Computed values

compound, case, theory, remark, result
cyclopentadiene adsorbed on Rh(111), -, rev-vdW-DF2, this method missed its lab check on binding energies, harmonic free energy of adsorption at 10 Pa and 200 °C -0.94 eV; harmonic free energy of adsorption at 10 Pa and 300 °C -0.66 eV; harmonic free energy of adsorption at 10 Pa and 400 °C -0.38 eV
unmodified tantalum (110), "ordered monolayer of the phosphonic acid C4H11O3P (R-PO(OH)2 → RPO3H* + ½ H2, R = butyl), grafting density 5.21 molecules/nm², 2 per simulation cell", optB88-vdW on rev-vdW-DF2 geometries, "not checked against measurements; a proton has passed between the heads, so the equation gives their average form", "average reaction energy per adsorbate (uncoated surface and gas as reference, negative = favourable) -3.37 eV"
gaseous CrBr3, name: chromium tribromide, ωB97M-V//ωB97X-D3(BJ), -, energy change of the anion on relaxation from the neutral geometry -0.62 eV
aqueous oxidation of the Si-H bond of Si(OSiH3)3-H (a cluster model of silicon's native oxide) by HOCl, "reactants plus 3 explicit H2O, etchant conc. 1 M, multistep oxidative route", PBE0-D3(BJ)/SMD//B3LYP-D4, "this method missed its lab check; in ωB97M-V/SMD it lies below a neighboring minimum, so is no barrier from that side", Gibbs free energy of the first transition state (Si-O bond formation and H transfer) relative to the separated reactants at 25 °C 64.3 kJ/mol
gas-phase ion-pair formation e⁻ + Ti(C5Me5) → Ti⁺ + C5Me5⁻ + e⁻, -, PBE0-D3(BJ)//ωB97X-D3(BJ), not checked against measurements; a ground state's spin is unsure, 0 K thermochemical limit for the reaction 8.78 eV
gaseous SiFBrI2⁻, "doublet, anion of: bromofluorodiiodosilane", ωB97X-D3(BJ), -, I-Si-I bond angle 148 °
SiH3N(C(CH3)(NCH3))(CH3) adsorbed on Ni/Si-terminated NiSi(111), -, rev-vdW-DF2, "this method missed its lab check; some starts fell apart, so it may be short-lived", "Ead (negative = bound) -2.37 eV; E_f (vs. CH4(g), NH3(g), SiH4(g), H2(g)) 1.90 eV"
reaction Si(CH3)2(NH2)(NHSiH3) + H3PO4 → Si(CH3)2(NH2)(OP(O)(OH)2) + SiH3(NH2) in aqueous solution, "1 molar in pure water, molecules treated as undissociated, explicit solvent omitted", DLPNO-CCSD(T)/CBS//B3LYP-D4 plus ωB97M-V/SMD solvation, checked against only a few measurements, Gibbs free energy of reaction at 25 °C -74.2 kJ/mol
"indium gallium oxide (amorphous, 1 In per 1 Ga)", "O atom (bonded to 1 In and 2 Ga; 3.41 Å from the defect) at an O vacancy (charge 0; the missing O was bonded to 3 In; nearest metals In at 1.7 Å, In at 1.9 Å, In at 2.6 Å, Ga at 3.4 Å and Ga at 3.5 Å)", HSE06 on r2SCAN geometries, such values missed their lab check; a learned potential made the glass, ¹⁷O C_Q 5.48 MHz
a-In–Ga–Zn–O with cation ratio In:Ga:Zn = 1:3:2, "Ga atom (bonded to 5 O at 1.82 to 2.21 Å), undefected host, quenched structure no. 4", DFT (r2SCAN), such values missed their lab check; a learned potential made the glass, ⁷¹Ga NMR quadrupolar coupling parameter C_Q 25.9 MHz; EFG asymmetry parameter η 0.43
a-In–Ga–Zn–O with cation ratio In:Ga:Zn = 1:3:6, "O atom (bonded to 1 Ga and 2 Zn; 3.47 Å from the defect) at interstitial H (charge -1; as H on metal; nearest metals Ga at 1.6 Å, In at 2.4 Å, Zn at 2.9 Å, Ga at 2.9 Å and Ga at 3.0 Å)", HSE06 on r2SCAN geometries, such values missed their lab check; a learned potential made the glass; usually not the lowest form at this charge, ¹⁷O C_Q 4.98 MHz
cyclo[C(CHCH2)CHCH(O)CHCHCH]* + O* → cyclo[C(CCH2)CHCH(O)CHCHCH]* + OH* on Mo(111), -, r2SCAN+rVV10//rev-vdW-DF2, the same calculation in rev-vdW-DF2 missed its lab check, E_act vs. separately adsorbed reactants 1.11 eV